Relaxed structures from a DFT study of these cases:
- Pd in place of one Cu atom in the top plane of the Cu(111) surface
- Pd in place of one Cu atom 2.1 Å below the Cu(111) surface
- Pd in place of one Cu atom 4.1 Å below the Cu(111) surface

They can include metastable forms, forms that only their symmetry keeps from distorting, and reference structures, such as a clean host or a free molecule. Many lattices were held, and may come from another functional. Learned potentials proposed many of the starting structures, and made any amorphous part.

A slab (53 Cu and 1 Pd atoms), relaxed in rev-vdW-DF2 with the first 18 atoms held:
54
Lattice="7.6515 0 0 -3.8258 6.6264 0 0 0 23.9" pbc="T T F"
Cu 0 0 5.5
Cu 2.55 0 5.5
Cu 5.101 0 5.5
Cu -1.275 2.209 5.5
Cu 1.275 2.209 5.5
Cu 3.826 2.209 5.5
Cu -2.55 4.418 5.5
Cu 0 4.418 5.5
Cu 2.55 4.418 5.5
Cu 0 1.472 7.583
Cu 2.551 1.472 7.583
Cu 5.101 1.472 7.583
Cu -1.275 3.681 7.583
Cu 1.275 3.681 7.583
Cu 3.826 3.681 7.583
Cu -2.551 5.89 7.583
Cu 0 5.89 7.583
Cu 2.55 5.89 7.583
Cu 1.274 0.736 9.672
Cu 3.824 0.736 9.666
Cu 6.375 0.737 9.667
Cu -0.002 2.944 9.666
Cu 2.55 2.943 9.666
Cu 5.1 2.944 9.669
Cu -1.277 5.152 9.667
Cu 1.273 5.153 9.666
Cu 3.825 5.152 9.667
Cu 1.272 2.21 11.754
Cu 3.823 2.207 11.757
Cu 6.372 2.208 11.757
Cu -0.004 4.415 11.754
Cu 2.548 4.414 11.754
Cu 5.098 4.414 11.757
Cu -1.276 6.623 11.754
Cu 1.271 6.625 11.754
Cu 3.821 6.623 11.754
Cu -0.007 1.47 13.835
Cu 2.547 1.47 13.834
Cu 5.094 1.468 13.842
Cu -1.281 3.678 13.843
Cu 1.269 3.673 13.833
Cu 3.819 3.677 13.842
Cu -2.556 5.885 13.834
Cu -0.01 5.888 13.833
Cu 2.547 5.888 13.833
Cu 1.267 0.731 15.891
Cu 3.801 0.755 15.906
Cu 6.382 0.755 15.905
Cu -0.023 2.914 15.907
Cu 2.554 2.914 15.906
Cu 5.092 2.939 15.895
Cu -1.314 5.149 15.907
Cu 3.845 5.149 15.905
Pd 1.266 5.148 15.986

A slab (53 Cu and 1 Pd atoms), relaxed in rev-vdW-DF2 with the first 18 atoms held:
54
Lattice="7.6515 0 0 -3.8258 6.6264 0 0 0 23.9" pbc="T T F"
Cu 0 0 5.5
Cu 2.55 0 5.5
Cu 5.101 0 5.5
Cu -1.275 2.209 5.5
Cu 1.275 2.209 5.5
Cu 3.826 2.209 5.5
Cu -2.55 4.418 5.5
Cu 0 4.418 5.5
Cu 2.55 4.418 5.5
Cu 0 1.472 7.583
Cu 2.551 1.472 7.583
Cu 5.101 1.472 7.583
Cu -1.275 3.681 7.583
Cu 1.275 3.681 7.583
Cu 3.826 3.681 7.583
Cu -2.551 5.89 7.583
Cu 0 5.89 7.583
Cu 2.55 5.89 7.583
Cu 1.275 0.737 9.664
Cu 3.826 0.739 9.665
Cu 6.377 0.737 9.664
Cu 0 2.944 9.664
Cu 2.552 2.946 9.673
Cu 5.1 2.946 9.673
Cu -1.277 5.152 9.665
Cu 1.277 5.152 9.665
Cu 3.826 5.152 9.673
Cu 2.537 0.007 11.733
Cu 5.115 0.007 11.733
Cu 0 4.401 11.733
Cu 0 0 11.754
Cu -1.276 2.209 11.754
Cu 1.275 2.209 11.754
Cu 3.826 2.208 11.767
Cu -2.55 4.416 11.767
Cu 2.55 4.416 11.767
Cu 0 1.473 13.843
Cu 2.537 1.498 13.852
Cu 5.114 1.499 13.852
Cu -1.293 3.656 13.853
Cu 1.292 3.656 13.853
Cu 3.826 3.68 13.857
Cu -2.581 5.888 13.852
Pd 0 5.889 13.857
Cu 2.581 5.888 13.852
Cu 1.274 0.738 15.905
Cu 6.378 0.738 15.905
Cu 0 2.944 15.906
Cu 2.552 2.945 15.931
Cu 5.099 2.946 15.931
Cu 3.826 5.151 15.93
Cu 3.826 0.762 15.958
Cu -1.3 5.14 15.959
Cu 1.299 5.14 15.959

A slab (53 Cu and 1 Pd atoms), relaxed in rev-vdW-DF2 with the first 18 atoms held:
54
Lattice="7.6515 0 0 -3.8258 6.6264 0 0 0 23.9" pbc="T T F"
Cu 0 0 5.5
Cu 2.55 0 5.5
Cu 5.101 0 5.5
Cu -1.275 2.209 5.5
Cu 1.275 2.209 5.5
Cu 3.826 2.209 5.5
Cu -2.55 4.418 5.5
Cu 0 4.418 5.5
Cu 2.55 4.418 5.5
Cu 0 1.472 7.583
Cu 2.551 1.472 7.583
Cu 5.101 1.472 7.583
Cu -1.275 3.681 7.583
Cu 1.275 3.681 7.583
Cu 3.826 3.681 7.583
Cu -2.551 5.89 7.583
Cu 0 5.89 7.583
Cu 2.55 5.89 7.583
Cu 0 2.929 9.647
Cu -1.289 5.162 9.647
Cu 1.289 5.162 9.647
Cu 1.276 0.737 9.667
Cu 3.826 0.736 9.677
Cu 6.375 0.737 9.667
Cu 2.551 2.945 9.677
Cu 5.101 2.945 9.677
Cu 3.826 5.152 9.667
Cu 0 0 11.76
Cu 2.536 0.026 11.767
Cu 5.115 0.026 11.767
Cu 1.291 2.183 11.767
Cu 3.826 2.208 11.767
Cu 6.36 2.183 11.767
Pd 0 4.417 11.774
Cu 2.58 4.416 11.767
Cu 5.071 4.416 11.767
Cu 0 1.474 13.85
Cu 2.553 1.474 13.864
Cu 5.098 1.474 13.865
Cu -1.291 3.672 13.894
Cu 1.29 3.672 13.894
Cu 3.826 3.677 13.865
Cu -2.549 5.889 13.85
Cu 0 5.907 13.894
Cu 2.549 5.889 13.85
Cu 1.274 0.735 15.914
Cu 3.826 0.743 15.936
Cu 6.377 0.735 15.914
Cu 0 2.942 15.931
Cu 2.556 2.941 15.936
Cu 5.095 2.941 15.936
Cu -1.277 5.155 15.931
Cu 1.277 5.155 15.931
Cu 3.826 5.155 15.914
